First-principles data

- CuC10N2H6Br6 (P-1): r2SCAN+rVV10 magnetic moment per atom 0.04 μB/atom
- Y2PdPt3Ge4 (No. 115): r2SCAN shear modulus 32.0 GPa, Young's modulus 89.2 GPa, Poisson's ratio 0.40, theoretical density 10.5 g/cm³, modulus of hydrostatic compression 141 GPa, universal elastic anisotropy index 0.81
- CsSmS2 (No. 194): r2SCAN+rVV10 CBM effective mass 0.52 m_e
- Ti2Pt3Cu4 (C2/m): r2SCAN density of states at the Fermi energy including spin-orbit interaction 0.36 per eV per atom, binding energy per atom relative to free atoms (SOC included) 5.01 eV atom⁻¹
- Gd11Y5O24 (C2): r2SCAN volume magnetization μ_0M 0.13 T
- Zr5Ti5Ge6 (No. 38): r2SCAN color coordinate L* 78, CIELAB a* -2, yellowness (b*) 5, CIELAB chroma C* 5
- EuGd2BeO5 (No. 14): r2SCAN CBM effective mass 5.50 m_e
- Ca2Cu2AsP (No. 187): r2SCAN shear modulus 52.6 GPa, Young's modulus 128 GPa, Poisson's ratio 0.22, theoretical density 4.54 g/cm³, modulus of hydrostatic compression 71.6 GPa, universal elastic anisotropy index 0.48
- Cs2InGaBr6 (No. 225): r2SCAN+rVV10 barycentre of the filled part of the Ga 4s band referenced to the valence band edge E_v -3.49 eV, gallium 4p occupation number per atom 1.1, bromine 4p occupation number per atom 5.5, barycentre of the filled part of the Br 4p band referenced to the valence band edge E_v -2.68 eV
- La4RhSn (No. 15): r2SCAN density of states at the Fermi energy including spin-orbit interaction 0.80 per eV per atom
- LiSO3F (C2/m): r2SCAN+rVV10 shear modulus 10.2 GPa, Young's modulus 26.0 GPa, Poisson's ratio 0.27, theoretical density 2.41 g/cm³, modulus of hydrostatic compression 18.1 GPa, universal elastic anisotropy index 3.3
- MgNi5Al4 (No. 123): r2SCAN formation energy -0.57 eV atom⁻¹
- Y2NiZn (No. 38): r2SCAN ⟨V_Bader⟩(Y) 17.9 Å^3, ⟨V_Bader⟩(Ni) 25.9 Å^3, ⟨V_Bader⟩(Zn) 25.2 Å^3
- CsAgSnBr4 (No. 11), tin-119 Mössbauer spectra: r2SCAN+rVV10 δ(Sn) relative to CaSnO3 or SnO2 3.66 mm/s, ΔE_Q(Sn) 1.20 mm/s, V_zz(Sn) -13.8 ×10²¹ V/m², (V_xx − V_yy)/V_zz at the Sn site 0.53
- CsPdHBr6 (No. 2): r2SCAN+rVV10 formation energy -0.68 eV atom⁻¹
- Ca2Pd3Bi2 (No. 12): r2SCAN interband ε_2 at 3 eV 9.4, interband ε_2 at 5 eV 5.5
- VOF (No. 10): r2SCAN+U shifted to the HSE06 gap static refractive index n(0) 2.26, ε_∞ 5.09, n(589 nm) 2.82, long-wavelength birefringence 0.545, birefringence Δn at 589 nm 1.343, direct absorption onset at α = 1 μm⁻¹ 2.22 eV
- SrPtUO6 (No. 163): r2SCAN shortest Pt–O distance 2.02 Å, shortest U–O distance 2.10 Å, shortest Sr–O distance 2.52 Å
- NiPt3Ag2 (No. 164): r2SCAN ω_p 6.77 eV, r.m.s. Fermi speed 7.04 ×10⁵ m/s, resistivity–mean free path product (ρλ) 8.15 ×10⁻¹⁶ Ω m², smallest intraband plasma frequency 5.29 eV, largest principal value of ω_p 7.40 eV, ρ_0λ along the best axis 6.79 ×10⁻¹⁶ Ω m²
- ZrTa2Mn3 (No. 123): r2SCAN real part of the relative permittivity at 633 nm 18, imaginary part of the dielectric constant at a wavelength of 633 nm 31
- MgRhAg (No. 156): r2SCAN mean Bader effective charge Q_B of Mg 1.58 e, mean Bader effective charge Q_B of Rh -1.16 e, mean Bader effective charge Q_B of Ag -0.42 e
- Hf3IrGa3 (No. 63): r2SCAN hafnium 5d occupation number per atom 3.0, centroid of the occupied Hf 5d PDOS (E_F = 0) -2.16 eV, iridium 5d occupation number per atom 7.9, centroid of the occupied Ir 5d PDOS (E_F = 0) -3.23 eV, gallium 4s occupation number per atom 1.0, centroid of the occupied Ga 4s PDOS (E_F = 0) -7.45 eV
- CuBe2Cl6 (No. 15): r2SCAN+U+rVV10 average volume per atom 21.8 A^3/atom
- CaPd (No. 63): r2SCAN volume-normalised absorption cross-section of a small spherical particle in water over 400–700 nm 27 μm²/μm³, volume-normalised absorption cross-section of a small spherical particle in water over 700–1350 nm 5.2 μm²/μm³